DFT results

[vdW-DF2] MgYNi2Ga2 in P-3m1, (10-10) surface, 14.4 Å film: density of states within about 0.2 eV of the Fermi level = 0.698 states/eV per atom
[GGA-PBEsol] BaMnP in P4/nmm: density of states within about 0.2 eV of the Fermi level = 0.658 states/eV per atom, spin polarisation near the Fermi level = -27.08 %, shear modulus (Hill average) = 16.75 GPa, Young's modulus (Hill average) = 43.52 GPa, elastic constant C11 = 103.3 GPa, elastic constant C12 = 39.38 GPa
[r²SCAN] rhombohedral Zr2GaN(11-20) surface in No. 160, 8.1 Å film: density of states within about 0.2 eV of the Fermi level = 0.583 states/eV per atom
[r²SCAN] δ-Al3Ni2: density of states within about 0.2 eV of the Fermi level = 0.236 states/eV per atom